* hydroxylated anatase TiO2(001) [4.7 terminal OH nm⁻², 1.6 OH nm⁻² → Cl], surface area of 1.28 nm² per cell: r2SCAN+rVV10 highest occupied state of the slab's upper half relative to the vacuum level -8.41 eV, lowest unoccupied eigenvalue of the upper half of the slab, aligned to the vacuum level -5.61 eV